First-principles data

When amorphous Al70Zr19Hf11 oxide is calculated with DFT (r2SCAN) (remark: a learned potential made the glass), the static dielectric constant is 13.157.
When a-Si–N–O–H (53 at.% Si, 26 at.% N, 8 at.% O and 13 at.% H, ρ = 2.185 g/cm³) is calculated with r2SCAN+rVV10 (remark: a learned potential made the glass), the harmonic heat capacity (500 K) is 0.988 J/(g K) and the harmonic heat capacity (600 K) is 1.05 J/(g K).
When a Ba-for-Hf substitution in amorphous hafnium-oxygen (33.3 at.% Hf and 66.7 at.% O) (average over sites) is calculated with DFT (r2SCAN) (remark: the same calculation in HSE06 failed its lab check; a learned potential made the glass), the transition level above valence band (0/-1) is 1.80 eV, the transition level above valence band (-1/-2) is 0.81 eV and the transition level above valence band (0/-2) is 1.31 eV.
We ran r2SCAN+rVV10 on a-Si–Te–Se (5 at.% Si, 49 at.% Te and 46 at.% Se) (remark: a learned potential made the glass) and found that its mean Born charge (Se) is -1.06 e, its mean Born charge (Si) is 2.50 e and its mean Born charge (Te) is 0.75 e.
When a-Ge–Te–Se (30 at.% Ge, 22 at.% Te and 48 at.% Se) is calculated with r2SCAN+rVV10 (remark: a learned potential made the glass; this method failed its lab check; its conductivities tend to be low), the Allen-Feldman thermal conductivity (600 K) is 0.133 W/(m K).
We ran DFT (r2SCAN) on a-Hf0.42La0.31Zr0.16Ti0.11Ox (remark: a learned potential made the glass) and found that its static dielectric constant is 20.901.
When amorphous Al39Hf37Zr24 oxide is calculated with r2SCAN+rVV10 (remark: a learned potential made the glass), the harmonic heat capacity (500 K) is 0.480 J/(g K) and the harmonic heat capacity (600 K) is 0.500 J/(g K).
We ran r2SCAN+rVV10 on a-Zn0.67Ge0.25In0.08Ox (remark: a learned potential made the glass) and found that its electronic dielectric constant is 3.74 and its static dielectric constant is 12.1.